Computed values

We ran DFT (PBEsol) on a sheet of GeSb2S2Te2 and found that its mean distance to the nearest neighbour is 2.792 Å, its height between the outermost atoms is 10.30 Å, its lattice constant a is 4.014 Å and its mean distance from the Sb site to its 6 nearest neighbours is 2.847 Å.

When Ba3SrO4 (space group Pm-3m) is calculated with DFT (PBE), the density is 5.649 g/cm³, the mean distance to the nearest neighbour is 2.746 Å, the lattice constant a is 5.492 Å and the mean distance from the Ba site to its 6 nearest neighbours is 2.746 Å.

We ran r2SCAN meta-GGA on In4P2AsSb (space group Pm) (+0.75% uniaxial strain along [001]) and found that its energy relative to the unstrained cell is 0.390 meV/atom and its uniaxial stress, positive in tension is 0.594 GPa.

We ran SCAN on orthorhombic LaFeLu2O6 (space group No. 38) and found that its largest spin moment on one atom is 4.030 μB.